First-principles data

| Crystal | Symmetry | Method | Calculated band gap [eV] |
|---|---|---|---|
| Pd2Cu2AgAu2 | C2/m | DFT-r2SCAN | 0.00 |
| monoclinic AgLi5Cl6 | C2/m, No. 12 | DFT-HSE06 | 5.24 |